First-principles data

According to G0W0 from PBEsol, NaNb5Se8 (space group C2/m) (start: PBEsol) has a Fermi-level renormalisation factor Z from one-shot GW on PBEsol of 0.67, a band narrowing at EF from PBEsol to G0W0 of -7 % and a G0W0 occupied bandwidth (PBEsol starting point) of 6.76 eV.
At the r²SCAN level, Zn2SnGeSb4 (space group I-4) shows a mean atomic volume of 30.0 Å3/atom.
According to r²SCAN+U, LiNiSnO4 (space group Imma) has a calculated band gap Eg of 0.54 eV.
According to r²SCAN, KLaSe2 (space group R-3m) has a magnetic moment of 0.00 μB per atom.